GGA-PBEsol predicts that the (100) surface of NbVN2 (space group Imm2) (5.7 Å film) has a WF of 4.02 eV.
r²SCAN+rVV10 predicts that a 2D form of Co₂NiTe₆ (space group P3̄1m) (1 layer thick) has a WF of 5.10 eV.
Experiment gives O2W (P21/c) a work function of 4.95 eV. rev-vdW-DF2 gives the (101) facet of rutile O₂W (space group P4₂/mnm) (film 9.4 angstroms in thickness) a WF of 4.13 eV.
HSE predicts that the (110) facet of CaInPdPt (space group F4̄3m) (film 7.1 angstroms in thickness) has a WF of 3.36 eV.
GGA-PBEsol gives the (101̄0) facet of CoFe₄ (space group P3̄m1) (film 4.2 angstroms in thickness) (remark: doubtful: the cells may differ in a second way, such as a distortion that only some of them made, so their differences needn't come from the stated change) a WF of 4.72 eV.
r²SCAN gives the (101) surface of CaCu4Zn2 (space group I4/mmm) (3.9 Å film) a WF of 4.33 eV.
r²SCAN+SOC gives the (112̄0) facet of CuSiY (space group P6̄m2) (film 16.3 angstroms in thickness) a WF of 3.97 eV.
HISS predicts that the (100) facet of Cl₅Fr₂OW (space group I4mm) (film 3.6 angstroms in thickness) has a WF of 4.70 eV.